Calculated properties

A (010)-oriented surface of SrS2 (C2/c, monoclinic) (6.7 Å thick layer) was studied in r2SCAN+rVV10, where its specific surface energy equals 0.92 J/m2. Within DFT-PBEsol, a (11-20)-oriented surface of ZrHf2SiC4 (P3m1, trigonal) (8.7 Å thick layer) is found to have a specific surface energy of 1.77 J/m2. The (10-10) surface of HgBi2 (P-3m1) (7.8 Å film) was studied in hybrid DFT (HSE06) (remark: doubtful: it includes the strain energy of another functional's geometry), where its specific surface energy equals 0.37 J/m2. A (101)-oriented surface of CoCu2Br4 (I-42m, tetragonal) (14.8 Å thick layer) was studied in DFT (r2SCAN), where its specific surface energy equals 0.13 J/m2. A (100)-oriented surface of Ga2CuAsTe2 (I-4m2, tetragonal) (8.3 Å thick layer) was studied in MS0 (remark: doubtful: it includes the strain energy of another functional's geometry), where its specific surface energy equals 0.50 J/m2. Within DFT (r2SCAN), the (110) surface of CuSbS2 (C2/c) (9.8 Å film) (remark: doubtful: it includes the strain energy of another functional's geometry) is found to have a specific surface energy of 0.02 J/m2. A (100)-oriented surface of AlGa3Ba (I4mm, tetragonal) (9.1 Å thick layer) was studied in hybrid DFT (HSE06) (remark: doubtful: it includes the strain energy of another functional's geometry), where its specific surface energy equals 0.77 J/m2. A (110)-oriented surface of AlCa2Sr (P4mm, tetragonal) (8.2 Å thick layer) was studied in SevenNet-0 (machine-learned potential), where its specific surface energy equals 0.31 J/m2. A (10-10)-oriented surface of HfMgN2 (R-3m, rhombohedral) (3.7 Å thick layer) was studied in MACE-MPA-0+D3(BJ) (machine-learned potential), where its specific surface energy equals 2.56 J/m2. A (100)-oriented surface of CuLi5O4 (C2/m, monoclinic) (8.9 Å thick layer) was studied in WC (remark: doubtful: it includes the strain energy of another functional's geometry), where its specific surface energy equals 1.48 J/m2. Within SOGGA, the (001) surface of ZrCoGe (Pnma) (7.1 Å film) (remark: doubtful: it includes the strain energy of another functional's geometry) is found to have a specific surface energy of 2.74 J/m2. Within PET-OMAD-S (machine-learned potential), the (010) surface of Sr3Au4Al2 (C2/m) (6.9 Å film) is found to have a specific surface energy of 0.82 J/m2. The (100) surface of Nb5Bi (Cmmm) (9.2 Å film) was studied in hybrid DFT (HSE06) (remark: doubtful: it includes the strain energy of another functional's geometry), where its specific surface energy equals 1.93 J/m2. Within MACE-MPA-0 (machine-learned potential), a (001)-oriented surface of Fe4Mn (Fmmm, orthorhombic) (9.9 Å thick layer) is found to have a specific surface energy of 2.24 J/m2. A (11-20)-oriented surface of ordered Zr0.5Ti0.5NiGe (R3m, rhombohedral) (8.1 Å thick layer) was studied in DFT (LDA) (remark: doubtful: it includes the strain energy of another functional's geometry), where its specific surface energy equals 2.44 J/m2. Within PBEsol+D3(BJ), a (0001)-oriented surface of Bi2S3 (R-3c, rhombohedral) (12.4 Å thick layer) (remark: doubtful: it includes the strain energy of another functional's geometry) is found to have a specific surface energy of 0.60 J/m2. A (110)-oriented surface of GaCoRhMn (F-43m, cubic) (8.2 Å thick layer) was studied in MACE-MPA-0 (machine-learned potential), where its specific surface energy equals 1.83 J/m2. A (010)-oriented surface of BiIn3Te (P2_1/m, monoclinic) (7.1 Å thick layer) was studied in vdW-DF-cx (remark: doubtful: it includes the strain energy of another functional's geometry), where its specific surface energy equals 0.40 J/m2. Within DFT (r2SCAN), a (100)-oriented surface of Ag2Pd5Sc (I4/mmm, tetragonal) (6.0 Å thick layer) is found to have a specific surface energy of 1.55 J/m2. The (100) surface of Cs2NiBr5 (I4mm) (7.5 Å film) was studied in r2SCAN+rVV10 (remark: doubtful: it includes the strain energy of another functional's geometry), where its specific surface energy equals 0.19 J/m2. Within HISS, a (100)-oriented surface of Mn2YbGe2 (I4/mmm, tetragonal) (3.9 Å thick layer) (remark: doubtful: it includes the strain energy of another functional's geometry) is found to have a specific surface energy of 1.09 J/m2. A (11-20)-oriented surface of Co3Ru (P-6m2, hexagonal) (6.4 Å thick layer) was studied in optPBE-vdW (remark: doubtful: it includes the strain energy of another functional's geometry), where its specific surface energy equals 2.64 J/m2. Within hybrid DFT (HSE06), a (100)-oriented surface of Fr4OCl2 (I4/mmm, tetragonal) (14.5 Å thick layer) is found to have a specific surface energy of 0.08 J/m2. Within DFT (r2SCAN), a (001)-oriented surface of Bi2SSe2 (Pnma, orthorhombic) (17.3 Å thick layer) is found to have a specific surface energy of 0.28 J/m2. Within r2SCAN+rVV10, a (100)-oriented surface of Co2SrGeN (Cmcm, orthorhombic) (3.9 Å thick layer) is found to have a specific surface energy of 1.57 J/m2. A (100)-oriented surface of AlTiZrSc (P4/nmm, tetragonal) (10.4 Å thick layer) was studied in r2SCAN+SOC, where its specific surface energy equals 1.63 J/m2. A (110)-oriented surface of ZnZrSc2 (P4/mmm, tetragonal) (9.0 Å thick layer) was studied in DFT-PBEsol, where its specific surface energy equals 1.40 J/m2. The (10-10) surface of KBiS2 (P-3m1) (3.5 Å film) was studied in DFT-PBEsol, where its specific surface energy equals 0.53 J/m2. A (100)-oriented surface of CuIr2Mg3 (Cmmm, orthorhombic) (4.3 Å thick layer) was studied in DFT (LDA) (remark: doubtful: it includes the strain energy of another functional's geometry), where its specific surface energy equals 1.62 J/m2. A (10-10)-oriented surface of ErMg2 Laves phase (5.3 Å thick layer) was studied in DFT-PBEsol, where its specific surface energy equals 0.81 J/m2. A (101)-oriented surface of Cu2CoSc3 (P4/mmm, tetragonal) (9.0 Å thick layer) was studied in DFT-PBEsol, where its specific surface energy equals 1.76 J/m2. A (11-20)-oriented surface of IrRu3 (P-6m2, hexagonal) (5.4 Å thick layer) was studied in vdW-DF-cx (remark: doubtful: it includes the strain energy of another functional's geometry), where its specific surface energy equals 4.13 J/m2.